First-principles data

1. SnCa<sub>2</sub>Te<sub>3</sub> (P-3m1): PET-OMat-S (machine-learned potential) formation energy from the elements -1.18 eV/atom
2. NaZr3O6 (Cm): r2SCAN formation energy from the elements -3.31 eV/atom
3. FeCoNi3 (Cmcm): BEEF-vdW (remark: doubtful: it includes the strain energy of another functional's geometry) formation energy from the elements -0.03 eV/atom
4. BiSn<sub>2</sub>Ag<sub>12</sub>Sb (I4/mmm): r2SCAN formation energy from the elements 0.05 eV/atom
5. Na2MgZrSe4 (P2/m): HSE06 formation energy from the elements -1.46 eV/atom
6. NiRu<sub>6</sub>Ta<sub>5</sub> (Immm): r2SCAN formation energy from the elements -0.36 eV/atom
7. Al<sub>3</sub>RhHf<sub>2</sub> (R-3m): TPSS (remark: doubtful: it includes the strain energy of another functional's geometry) formation energy from the elements -0.68 eV/atom
8. AgCs<sub>2</sub>Cl (Cmcm): MACE-MPA-0 (machine-learned potential) formation energy from the elements -1.01 eV/atom